Crystal; Theory; Remark; Valence offset (film less substrate) [eV]; Conduction offset (film less substrate) [eV]
Pnma PbCl2(001) on Fd-3m Si(100), fit 2; r2SCAN+rVV10 with HSE06 band edges; -; -2.82; 0.325
Fd-3m CoAl₂O₄(111) grown on Cmcm Ta₃N₅(110); r2SCAN+rVV10 with HSE06 band edges; -; -0.227; 2.63
Pna2₁ BeSiN₂(010) grown on R-3c Al₂O₃(01-12); r2SCAN+rVV10 with HSE06 band edges; -; 1.63; -0.0610
P6₃/mmc WSe₂(0001) grown on Pnma BaSi₂O₅(100); r2SCAN+rVV10 with HSE06 band edges; -; 1.07; -4.20
Fm-3m LiCl(100) grown on Ia-3 Lu₂O₃(100); r2SCAN+rVV10 with HSE06 band edges; -; -0.761; 1.42
P2₁/c As₂S₃(010) grown on P6₃/mmc GaSe(0001); r2SCAN+rVV10 with HSE06 band edges; -; -0.779; 0.132
R-3m RbNdS₂(0001) grown on C2/m In₂Ge₂O₇(010); r2SCAN+rVV10 with HSE06 band edges; 4f levels left out; 2.52; 1.72
Pm-3m CsBr(110) grown on Pn-3m Cu₂O(110); r2SCAN+rVV10 with HSE06 band edges; -; -2.35; 1.27
P4₃2₁2 Y₂Ge₂O₇(100) grown on P6₃/mmc MoTe₂(0001); r2SCAN+rVV10 with HSE06 band edges; -; -3.81; 0.816
Fm-3m Na₂Se(111) grown on Pnma SrCaSi(001); r2SCAN+rVV10 with HSE06 band edges; -; -2.73; -0.629
R3m Sb₂TeSe₂(0001) grown on F-43m InP(111)B; r2SCAN+rVV10 with HSE06 band edges; -; -0.444; -1.32
R3m RbIO3(11-20) on P4/nmm AcOBr(001); r2SCAN+rVV10 with HSE06 band edges; -; -0.355; -1.95